compound, case, theory, remark, result
clean β-Ga2O3(010) surface, "surface Ga atom (bonded to 3 O, and to Cl of the adsorbate; 0.2 Å below the adsorbate-free surface's top heavy atom) beside intact adsorbed SiMe3Cl, adsorption density 0.73 nm⁻²", r²SCAN on r²SCAN+rVV10 geometries, "the surface is metastable, as it has a lower form; at best metastable, as a reacted form is lower", Bader charge on Ga in the ground state 1.82 e; Bader charge of Ga with the core hole (hole charge included) 2.18 e
reaction NiCp(NO)* → Ni(Cp)* + NO* on Al-terminated Ni2Al3(10-11), -, r²SCAN+rVV10//rev-vdW-DF2, this method puts whole depositions too far uphill, reaction energy for separately adsorbed reactants and products -2.59 eV
"Cu(CH3C(O)CHC(CH2)O)(ads) → Cu(ads) + CH3C(O)CHC(CH2)O(ads) on η2-CuAl(001) (mixed Al/Cu termination, cell axes ordered b < c < a)", -, RPBE//rev-vdW-DF2, -, activation energy from the adsorbed reactant 0.46 eV
"(100)-oriented Si0.5Ge0.5 with a bare surface (tilted dimers, p(2×2) superstructure)", "C atom (in C2H5; bonded to 3 H and C) of reacted ZnEt2 (split into C2H5Zn (on Ge) and C2H5 (on Si)), adsorption density 0.82 nm⁻²", r²SCAN+rVV10, one random arrangement of the alloy; other products may be lower, d(C–H) 1.09 angstrom; bond length d(C-C) 1.53 angstrom; z − z(top heavy atom of the adsorbate-free surface) 1.5 angstrom
CH3CH2CHCH2* → CH3CHCHCH2* + H* on Rh(100), -, RPBE//rev-vdW-DF2, not checked against measurements, reaction energy for separately adsorbed reactants and products -0.36 eV
orthorhombic tantalum(V) nitride, "platinum at the tantalum position, 8f site, 6-fold N coordination, ⟨d⟩ = 2.09 Å", HSE06, a further charge may be stable; a charge may not be stable, lowest stable defect charge state -3 e
uncoated RuO2(110) substrate, "ordered monolayer of the phosphonic acid C8H19O3P (R-PO(OH)2 → RPO3H* + H*, R = octyl, H* on a surface anion), molecules packed at 3.4 per nm², 2 to a cell", r²SCAN+rVV10 on rev-vdW-DF2 geometries, "not checked against measurements; r2SCAN+rVV10's magnetism here may be an artefact; without spin, though the layer may be magnetic", "per-molecule reaction energy ΔEr (from the uncoated surface and gaseous reactant, ΔEr < 0 favorable) -3.88 eV"
"MgZnO2, Pmc2₁ phase, with 12.5% of Zn replaced by In (2.6 × 10^21 cm^-3)", "ordered alloy, periodic dopants in charge state q = 0, undoped lattice parameters from r2SCAN, w/o SOC", TASK on r²SCAN geometries, "the same calculation in HSE06 missed its lab check; the mass is rough, as the band is strongly mixed", optical m* for n-type carriers 0.629 m₀; intraband plasma frequency 2.41 eV